First-principles data

Mn$_{6}$N in C2/m, neutral carbon in an interstitial position, 28-atom simulation cell, Mn-rich chemical potentials | SCAN (remark: doubtful: it includes the strain energy of another functional's geometry) | formation energy E$_{f}$: 0.18 eV
AgTeF$_{6}$ in Fm$\bar{3}$m, neutral fluorine monovacancy, 32-site supercell, all Δμ = 0 relative to the elemental phases | r2SCAN-L (remark: doubtful: it includes the strain energy of another functional's geometry) | formation energy E$_{f}$: 1.75 eV
In$_{2}$RbCsO$_{2}$ in Cm | LDA | calculated E$_{g}$ (direct): 1.206 eV
Cu$_{2}$VZrGe$_{4}$ in P4mm, aluminum-on-germanium substitution (next to 4 Cu and 4 V), 1 of 16 replaced | LDA | electronic DOS in a window of about ±0.4 eV centered on the Fermi energy: 0.374 states/eV per atom
SrHOI in P6$_{3}$mc, (11$\bar{2}$0) face, 6.3-Å-thick slab | HISS | calculated band-gap energy: 5.17 eV
La5P4Sb in C2/m, neutral P vacancy (site 1 of 2), 30-atom cell | r2SCAN+SOC | electronic DOS in a window of about ±0.4 eV centered on the Fermi energy: 0.282 states/eV per atom
InTi$_{2}$N in R$\bar{3}$m, (11$\bar{2}$0) face, 6.1-Å-thick slab | PBEsol | vacuum work function: 3.60 eV
Sn$_{9}$Y$_{2}$Mg in P4/mmm, titanium-on-yttrium substitution, 1 of 4 replaced | PBEsol | ΔE$_{sub}$: 2.13 eV
GaLiSi$_{2}$O$_{6}$ clinopyroxene in C2/c, bismuth-on-silicon substitution, 1 of 8 replaced | PBEsol+D3(BJ) | total spin moment m$_{s}$ of the cell: 1 Bohr magnetons | max. atomic spin moment m$_{s}$: 0.238 Bohr magnetons
Si$_{4}$C$_{3}$Ge in Pmn2$_{1}$, neutral germanium monovacancy, cell size N$_{atoms}$ = 32 | optB88-vdW | electronic DOS in a window of about ±0.4 eV centered on the Fermi energy: 0.110 states/eV per atom
Rb$_{4}$CsF$_{5}$ in C2/m, (010) face, 6.0-Å-thick slab | HSE06 | average nearest-neighbor distance: 2.786 angstrom | slab thickness between the outermost nuclei: 4.199 angstrom | closest atom–atom distance: 2.761 angstrom
Ru4Rh5 in I4/mmm, (110) surface, 11.3 Å film | r2SCAN+rVV10 (remark: doubtful: it includes the strain energy of another functional's geometry) | surface energy per unit area: 3.68 J/m^2
NiHfSi$_{2}$ in P4/nmm | PBEsol | electronic DOS in a window of about ±0.4 eV centered on the Fermi energy: 0.596 states/eV per atom
Cd6SSe2Te3 in Cm, neutral Cd vacancy (site 6 of 6), 36-atom cell | MGGAC | calculated largest gap near E$_{F}$: 1.753 eV | calculated ε(lowest unoccupied) − ε(highest occupied): 0.000 eV
γ-Fe, substitutional cobalt, doped with 12.5% cobalt | r2SCAN+rVV10 | electronic DOS in a window of about ±0.4 eV centered on the Fermi energy: 0.900 states/eV per atom | spin polarization ratio near the Fermi energy: -72.24 % | total spin moment m$_{s}$ of the cell: 21.35 Bohr magnetons | max. atomic spin moment m$_{s}$: 2.899 Bohr magnetons
FeB-type HfSi, (001) face, 7.8-Å-thick slab | rev-vdW-DF2 | electronic DOS in a window of about ±0.2 eV centered on the Fermi energy: 0.776 states/eV per atom